At the r²SCAN level, Sb substituting for Sn (site 5 of 5) in SiSn (Cm) (1 in 15) shows a unit-cell edge length a of 7.426 angstrom, a lattice constant b of 4.268 angstrom, a unit-cell parameter c of 17.41 angstrom, an average of the 4 shortest interatomic distances from the doping site of 2.714 angstrom and a ΔV_atom/V_atom of 0.534 %.

According to PBEsol, TaO2F (Ima2) has a unit-cell edge length a of 5.614 angstrom, a lattice constant b of 5.637 angstrom and a unit-cell parameter c of 7.681 angstrom.

According to r²SCAN, Ca4Cu (Cc) has a unit-cell edge length a of 9.644 angstrom, a lattice constant b of 9.669 angstrom and a unit-cell parameter c of 7.377 angstrom.

According to PBEsol, Se replacing I (Se(I)) (site 2 of 2) in SnInI3 (Cmcm) (1 in 18) has a unit-cell edge length a of 4.472 angstrom, a lattice constant b of 14.77 angstrom, a unit-cell parameter c of 11.53 angstrom, an average of the 4 shortest interatomic distances from the doping site of 2.934 angstrom and a ΔV_atom/V_atom of -0.403 %.

At the PBEsol level, PdPt4CrP (P4/mmm) shows a unit-cell edge length a of 3.892 angstrom and a unit-cell parameter c of 6.791 angstrom.

According to r²SCAN, Cd replacing Zn (Cd(Zn)) in Zn2CoLa6 (P-62m) (1 in 6) has a unit-cell edge length a of 8.834 angstrom, a unit-cell parameter c of 3.812 angstrom, an average of the 11 shortest interatomic distances from the doping site of 3.482 angstrom and a ΔV_atom/V_atom of 1.011 %.

According to PBEsol, Ir2CoNi (I4/mmm) has a unit-cell edge length a of 3.708 angstrom and a unit-cell parameter c of 7.113 angstrom.

At the r²SCAN level, Zn replacing Mg (Zn(Mg)) (next to 3 Ni and 5 Rh) in NiRh3Mg4 (R-3m) (1 in 16) shows a unit-cell edge length a of 4.330 angstrom, a unit-cell parameter c of 21.23 angstrom, an average of the 8 shortest interatomic distances from the doping site of 2.585 angstrom and a ΔV_atom/V_atom of -0.813 %.

At the r²SCAN level, Sn3Si4Ge7 (R3) shows a unit-cell edge length a of 10.81 angstrom and a unit-cell parameter c of 10.02 angstrom.

According to r²SCAN, Li replacing Si (Li(Si)) (next to 4 Si and 4 Zr) in ZrSi2 (C2/c) (1 in 20) has a unit-cell edge length a of 3.713 angstrom, a lattice constant b of 14.75 angstrom, a unit-cell parameter c of 3.676 angstrom, an average of the 8 shortest interatomic distances from the doping site of 2.759 angstrom and a ΔV_atom/V_atom of 0.151 %.

At the r²SCAN level, In replacing Pd (In(Pd)) in SnPd2Ba5 (Fmmm) (1 in 8) shows a unit-cell edge length a of 12.40 angstrom, a lattice constant b of 12.46 angstrom, a unit-cell parameter c of 16.05 angstrom, a mean separation between the doped site and its nearest neighbour (NN) of 2.837 angstrom and a ΔV_atom/V_atom of 1.905 %.

According to r²SCAN, ZrBaO3 (I4/mcm) has a unit-cell edge length a of 5.945 angstrom and a unit-cell parameter c of 8.412 angstrom.

According to r²SCAN, Cl replacing Te (Cl(Te)) in HgCu2GeSe2Te2 (C2) (1 in 8) has a unit-cell edge length a of 12.96 angstrom, a lattice constant b of 5.980 angstrom, a unit-cell parameter c of 5.901 angstrom, an average of the 4 shortest interatomic distances from the doping site of 2.691 angstrom and a ΔV_atom/V_atom of -0.502 %.

According to r²SCAN, Al replacing Pt (Al(Pt)) (7-fold site) in Sn5Pt5Nb4 (P1) (1 in 10) has a unit-cell edge length a of 6.284 angstrom, a lattice constant b of 7.637 angstrom, a unit-cell parameter c of 7.565 angstrom, an average of the 7 shortest interatomic distances from the doping site of 2.726 angstrom and a ΔV_atom/V_atom of 0.750 %.

According to r²SCAN, a two-dimensional crystal of Nb3Br8 has a unit-cell edge length a of 7.126 angstrom and a vertical height h between the lowest and highest atoms of 3.751 angstrom.

According to HSE06, Te replacing Hf (Te(Hf)) in OII-HfO2 (1 in 8) has a unit-cell edge length a of 5.615 angstrom, a lattice constant b of 3.357 angstrom, a unit-cell parameter c of 6.511 angstrom, an average of the 9 shortest interatomic distances from the doping site of 2.351 angstrom and a ΔV_atom/V_atom of 3.308 %.

At the r²SCAN level, Ti replacing Y (Ti(Y)) (site 2 of 2) in YSi3 (I4/mmm) (25% Ti) shows a unit-cell edge length a of 7.175 angstrom, a unit-cell parameter c of 10.52 angstrom, an average of the 12 shortest interatomic distances from the doping site of 2.947 angstrom and a ΔV_atom/V_atom of -4.186 %.

At the r²SCAN level, Li replacing Zn (Li(Zn)) in Zn2Mg2CsAs3 (Pmmm) (1 in 8) shows a unit-cell edge length a of 4.240 angstrom, a lattice constant b of 4.381 angstrom, a unit-cell parameter c of 10.81 angstrom, an average of the 8 shortest interatomic distances from the doping site of 2.854 angstrom and a ΔV_atom/V_atom of 0.250 %.

According to r²SCAN, Pb replacing Au (Pb(Au)) in L12 Cu3Au (1 in 8) has a unit-cell edge length a of 3.758 angstrom, an average of the 12 shortest interatomic distances from the doping site of 2.717 angstrom and a ΔV_atom/V_atom of 2.003 %.

At the r²SCAN level, Bi replacing Si (Bi(Si)) in Ba3SiO5 (P-43m) (1 in 4) shows a unit-cell edge length a of 5.573 angstrom, an average of the 4 shortest interatomic distances from the doping site of 2.094 angstrom and a ΔV_atom/V_atom of 4.690 %.

At the r²SCAN level, Co3Ni5 (Pmm2) shows a unit-cell edge length a of 2.458 angstrom, a lattice constant b of 3.995 angstrom and a unit-cell parameter c of 8.613 angstrom.

According to r²SCAN, Li replacing Si (Li(Si)) in Ir2Si (Pnma) (1 in 8) has a unit-cell edge length a of 5.239 angstrom, a lattice constant b of 3.992 angstrom, a unit-cell parameter c of 7.648 angstrom, an average of the 7 shortest interatomic distances from the doping site of 2.519 angstrom and a ΔV_atom/V_atom of -0.883 %.

At the PBEsol level, Ta replacing Zr (Ta(Zr)) in CoTi4Zr (P4/mmm) (1 in 4) shows a unit-cell edge length a of 2.950 angstrom, a unit-cell parameter c of 11.00 angstrom, an average of the 12 shortest interatomic distances from the doping site of 2.979 angstrom and a ΔV_atom/V_atom of -1.219 %.

According to r²SCAN, Ga substituting for Si (3-fold site) in Ca2RuSi2 (C2/m) (1 in 12) has a unit-cell edge length a of 10.86 angstrom, a lattice constant b of 4.321 angstrom, a unit-cell parameter c of 10.34 angstrom, an average of the 3 shortest interatomic distances from the doping site of 2.506 angstrom and a ΔV_atom/V_atom of 0.804 %.